Computed values

Q: What does r2SCAN+rVV10//rev-vdW-DF2 give for decomposition of Al(CH3)3F* to Al(CH3)2F* + CH3* on D0₂₃-structured (I4/mmm) ZrAl3(110) with Al termination (remark: this method puts whole depositions too far uphill)?
A: The reaction energy E_rxn, non-interacting separate adsorbates is -0.52 eV.

Task: estimate the optB88-vdW//rev-vdW-DF2 result for the reaction CH3CH2OH* → CH3CHOH* + H* on Ir(111) precovered with 2.9 PF3 per nm² (1.03 nm² cell) (remark: not checked against measurements).
Answer: reaction energy E_rxn, non-interacting separate adsorbates -0.20 eV

Q: What does optB88-vdW//rev-vdW-DF2 give for the reaction HfH(cyclo[CCHCHCHCH])(NH)* → HfH(cyclo[CCHCHCHCH])* + NH* on Hf/N-terminated HfN(100) (remark: this method puts whole depositions too far uphill)?
A: The reaction energy E_rxn, non-interacting separate adsorbates is 1.93 eV.

Q: What does optB88-vdW//rev-vdW-DF2 give for the SiHCH2CHCH2* → CH2CHCH2* + SiH* step on the Ni/Si-terminated NiSi(010) slab (bulk axes ordered b < a < c) (remark: not checked against measurements)?
A: The reaction energy E_rxn, non-interacting separate adsorbates is 0.08 eV.

Task: estimate the rev-vdW-DF2//r2SCAN+rVV10 result for the reaction SiH2CH3* + H* → SiH2* + CH4(g) (elimination from an adsorbed fragment; the group's CH3 leaves with the other site's H) at two neighbouring rebonded atoms at a step's foot (Si-SiH2CH3 and Si-H) on otherwise hydrogen-covered silicon (001)-(2×1) surface with SB steps in the rebonded configuration (lateral cell area of 4.73 nm²) (remark: not checked against measurements).
Answer: reaction energy to separated products at the most favorable site found 0.88 eV

Task: estimate the r2SCAN+rVV10//rev-vdW-DF2 result for the reaction cyclo[CCH2CH2CHCCH2CHCH]* + O* → cyclo[CCH2CHCHCCH2CHCH]* + OH* on Rh(100) (remark: not checked against measurements).
Answer: reaction energy E_rxn, non-interacting separate adsorbates -0.23 eV

Q: What does HSE06-D3(BJ)//r2SCAN+rVV10 give for the reaction O-H* + AlBr3 → O-AlBr2* + HBr (first ligand exchange) on hydroxylated HfO2(-111) of the monoclinic phase, with 2.3 terminal and 2.3 bridging OH groups per nm² (lateral cell size 1.31 nm²) (remark: not checked against measurements)?
A: The reaction energy from separated reactants to separated products at the most favorable site found is -2.33 eV.

Q: What does rev-vdW-DF2 give for the reaction O2* → 2 O* on Si-terminated HfSi(210) (axes b < c < a) (remark: not checked against measurements)?
A: The reaction energy E_rxn, non-interacting separate adsorbates is -5.53 eV.

Q: What does optB88-vdW//rev-vdW-DF2 give for the dissociation of adsorbed CH3OH into adsorbed CH2OH and H on Ru(0001) with 1.9 preadsorbed Cp ligands per nm² (lateral cell area: 1.59 nm²) (remark: not checked against measurements)?
A: The reaction energy E_rxn, non-interacting separate adsorbates is -0.08 eV.

Q: What does r2SCAN+rVV10//rev-vdW-DF2 give for the reaction ZrCp2Cl* → ZrCpCl* + (Cp)* on Si-terminated ZrSi2(021) (axes c < a < b) (remark: this method puts whole depositions too far uphill)?
A: The reaction energy E_rxn, non-interacting separate adsorbates is -0.52 eV.

Task: estimate the optB88-vdW//rev-vdW-DF2 result for the reaction AlH(CH3)2* → Al(CH3)2* + H* on Al-terminated RuAl(100) precovered with 1.9 chd per nm² (1.61 nm² cell, chd: 1,3-cyclohexadiene) (remark: this method puts whole depositions too far uphill; the program warned about an electronic state).
Answer: reaction energy E_rxn, non-interacting separate adsorbates 0.70 eV

Q: What does optB88-vdW//rev-vdW-DF2 give for the reaction Al(C2H5)3* + CuI* → Al(C2H5)3I* + Cu* on Al/Cu-terminated η2-CuAl(001) (axes b < c < a) (remark: this method puts whole depositions too far uphill)?
A: The reaction energy E_rxn, non-interacting separate adsorbates is 0.52 eV.

Task: estimate the optB88-vdW//rev-vdW-DF2 result for the reaction Mo(N(CH3)2)3(NH)* → Mo(N(CH3)2)2(NH)* + N(CH3)2* on Mo/N-terminated β-Mo2N(001) (remark: this method puts whole depositions too far uphill).
Answer: reaction energy E_rxn, non-interacting separate adsorbates 0.13 eV

Task: estimate the r2SCAN+rVV10//rev-vdW-DF2 result for the H2O(a) + O(a) → 2 OH(a) step at the Ni2Al3(10-11) surface terminated by Al atoms (remark: not checked against measurements).
Answer: reaction energy E_rxn, non-interacting separate adsorbates -0.78 eV

Q: What does optB88-vdW//rev-vdW-DF2 give for the reaction SiH2OCH(CH3)2* → CH3CH(CH3)O* + SiH2* on Si/Ti-terminated Ti5Si3(0001) (remark: not checked against measurements; the program warned about an electronic state)?
A: The reaction energy E_rxn, non-interacting separate adsorbates is -0.85 eV.

Q: What does RPBE//rev-vdW-DF2 give for the elementary step *SiHN(CH3)2 → *SiN(CH3)2 + *H on tetragonal-phase MoSi2(110) with mixed Mo/Si termination (remark: not checked against measurements)?
A: The reaction energy E_rxn, non-interacting separate adsorbates is 0.16 eV.